Calculated properties

At the PBE0-D3(BJ)//ωB97X-D3(BJ) level, the gas-phase dissociative ionization e⁻ + LaH(tBu)2 → LaH(tBu)⁺ (rearranged) + tBu + 2 e⁻ (remark: not checked against measurements) shows a thermochemical threshold at 0 K of 7.12 eV. At the r²SCAN level, an In atom (bonded to 5 O; 3.94 Å from the defect) at an O vacancy (charge 0; the missing O was bonded to 4 In; nearest metals In at 1.8 Å, In at 2.0 Å, In at 2.4 Å, In at 2.7 Å and In at 3.9 Å) in amorphous In-Ga-Zn-O (In:Ga:Zn = 10:1:1) (remark: not checked against measurements; a learned potential made the glass; with the core hole its sign may differ) shows an In 1s binding energy shift in the initial-state approximation, relative to the In mean in the pristine film of 0.36 eV and a defect-induced initial-state shift in the In 1s binding energy of the same atom of 0.17 eV. According to RPBE on rescaled r²SCAN geometries, a free-standing 0.62 nm thick (110) film of OsSi (space group Pm-3m) (3 atomic layers) (remark: not checked against measurements) has an excess energy with respect to bulk at 0 K of 0.430 eV/atom and a (E − E_bulk)/A at 0 K (A the nominal surface area) of 1.66 J m-2. According to r²SCAN ΔSCF on r²SCAN+rVV10 geometries, a P atom (in C4H12N2P; bonded to 2 N, and to O of the surface) of the adsorbed product of the step O-H* + P(NMe2)3 → O-P(NMe2)2* + HNMe2 on α-cristobalite SiO2(101) with 4.9 single silanols per nm² (coverage 0.61 per nm²) (remark: its lab check passed, but had no case like this; the product may have lower forms) has a binding energy E_b of the phosphorus 2p3/2 level with respect to the vacuum level of the surface without adsorbates (calibrated to one measured line) of 137.80 eV. According to r²SCAN+rVV10//rev-vdW-DF2, the surface reaction MoF6_ads → MoF5_ads + F_ads on Mo(321) with 5.4 × 10¹⁴ cm⁻² of preadsorbed CH3 (surface cell area 1.11 nm²) (remark: the same calculation in rev-vdW-DF2 missed its lab check on clean surfaces' barriers; it may split as it lands; further bonds break past the saddle) has an activation barrier relative to the adsorbed reactant of 0.00 eV. At the r²SCAN level, Cu on Ti's site in anatase TiO2 (space group I41/amd) (net spin 4 μB at charge +1 and 3 μB at charge 0) (remark: the same atoms are lower as another defect; from an extrapolated curve; such values missed their lab check) shows an E_rel (q = +1, from the q = 0 geometry) of 0.67 eV and a dimensionless Huang–Rhys coupling constant S for the defect relaxing in charge state +1 from its charge 0 geometry of 16. According to r²SCAN, an O atom (bonded to 1 Ga and 2 Zn; to 2 Ga and 2 Zn without the defect; 3.23 Å from the defect) at interstitial H (charge -1; as a hydroxyl; nearest metals Zn at 2.2 Å, Zn at 2.5 Å, Ga at 2.7 Å, Ga at 2.8 Å and Ga at 3.0 Å) in amorphous gallium zinc oxide with an atomic Ga:Zn ratio of 1:1 (remark: such values missed their lab check; a learned potential made the glass; metals trap two of the electrons) has a ¹⁷O quadrupolar coupling constant C_Q of -3.37 MHz and an electric-field-gradient (EFG) asymmetry η of 0.86. At the G₀W₀@r²SCAN + r²SCAN relaxation energies level, a Ti_Mg center in MgAl2O4 spinel (space group Fd-3m) (remark: less sure for a partly filled d or f shell; the host's gap may be too narrow; not converged with the cell's size; not checked against measurements) shows a double donor level (+1/+2) above E_v of 4.33 eV. At the r²SCAN level, Al substituting for Si near the SiO2/Al0.25Ga0.75N interfaces on both polar faces (amorphous SiO2 on Al0.25Ga0.75N(0001) (metal polarity), interface 1, 2.4 Å into the SiO2, O coordination 4) (remark: one site in one model; one charge is only metastable; the same calculation in HSE06 missed its lab check) shows a trap energy E_T − E_V for the 0/-1 transition, with respect to the Al0.25Ga0.75N valence band of -0.35 eV. According to r²SCAN, an O atom (bonded to 1 Ga and 3 Zn; 3.15 Å from the defect) at interstitial H (charge +1; as a hydroxyl; nearest metals In at 2.7 Å, In at 2.8 Å, Zn at 2.8 Å, Zn at 2.8 Å and Ga at 3.1 Å) in amorphous In-Ga-Zn-O (In:Ga:Zn = 2:1:3) (remark: such values missed their lab check; a learned potential made the glass; includes a lasting rearrangement of the glass) has a ¹⁷O quadrupolar coupling constant C_Q of 3.46 MHz and an electric-field-gradient (EFG) asymmetry η of 0.81. At the GGA-PBEsol level, a random distribution of Ni on the Cu sublattice of CuAl2 (space group I4/mcm) (c = 6.2/100 per lattice site, or 19% relative to Cu sites only) shows a shortest Ni–Ni distance of 2.43 Å, a d_min(Ni–Cu) of 2.39 Å, a d_min(Ni–Al) of 2.46 Å, a shortest Cu–Cu distance of 2.37 Å, a d_min(Cu–Al) of 2.50 Å and a shortest Al–Al distance of 2.69 Å. According to transition-state theory on r²SCAN+rVV10, one H2 molecule in amorphous ZrSiO4 (at one cell's bottleneck, in a ring of 3 Zr, 2 Si and 5 O atoms, centred 1.6 Å from the nearest atom of the undisturbed glass, closest contact H to O 1.98 Å) (remark: not checked against measurements; a learned potential made the glass; bonds of the glass change; uncertain by an order of magnitude or more; a real film may be far more permeable) has a log10 permeability coefficient (mol m⁻¹ s⁻¹ Pa⁻¹) for that cell at 25 °C, dilute gas of -30.9, a log10 permeability coefficient (mol m⁻¹ s⁻¹ Pa⁻¹) for that cell at 200 °C, dilute gas of -24.3, a log10 permeability coefficient (mol m⁻¹ s⁻¹ Pa⁻¹) for that cell at 400 °C, dilute gas of -20.9 and a log10 permeability coefficient (mol m⁻¹ s⁻¹ Pa⁻¹) for that cell at 900 °C, dilute gas of -17.5. At the r²SCAN level, migration of the vanadium interstitial in diamond (C) (path: the lowest for long-range travel, charge +1) shows a migration barrier of 3.05 eV. At the LAK on r²SCAN geometries level, an In atom (neighbours O at 2.03, 2.08, 2.14 and 2.51 Å; H at 1.78 Å; nearest metal Zn at 2.94 Å; 1.78 Å from the defect) at an O vacancy holding one H (charge +1; as H on metal; the missing O was bonded to 3 In; nearest metals In at 2.0 Å, In at 2.3 Å, In at 3.4 Å, In at 3.6 Å and In at 3.8 Å) in amorphous In-Zn oxide (In:Zn = 2:1) (remark: such values missed their lab check, which had only other elements; a learned potential made the glass) shows an indium-115 quadrupolar coupling C_Q of -207 MHz and an electric-field-gradient (EFG) asymmetry η of 0.57. At the binary-encounter-Bethe (BEB) theory on G0W0 levels//ωB97X-D3(BJ) level, gaseous Si(CH2SiMe3)(OMe)3 (name: trimethoxy(trimethylsilylmethyl)silane) (remark: not checked against measurements) shows an electron-impact ionisation rate coefficient for Maxwellian electrons at kT = 2 eV of 5.8e-16 m³/s, an electron-impact ionisation rate coefficient for Maxwellian electrons at kT = 3 eV of 5.4e-15 m³/s, an electron-impact ionisation rate coefficient for Maxwellian electrons at kT = 5 eV of 3.9e-14 m³/s and an electron-impact ionisation rate coefficient for Maxwellian electrons at kT = 10 eV of 2.2e-13 m³/s. According to ωB97M-V/SMD//B3LYP-D4, the second transition state in the aqueous oxidation of the Ge-Si bond of Ge(OH)-Si at a corner of a ten-atom cage cut from silicon and capped with H, as on a (111) face, with Si elsewhere (a cluster model of SiGe) by peracetic acid (3 further explicit waters, etchant at 1 mol/L, multistep oxidation; at this point: Ge-O forms, Ge-Si breaks and O-O breaks) has a Wiberg bond index (WBI) for the Ge-Si bond to the departing group of 0.70, an IAO partial charge of the central Ge of 0.21 e, an IAO charge q(Si) of the leaving atom of 0.63 e and a WBI of the forming Ge–O bond of 0.15.